DFT results

At the DFT (r2SCAN) level, Hf$_5$TaC$_6$ (C2/m, #12) shows a magnetic moment of 0.00 μB/atom.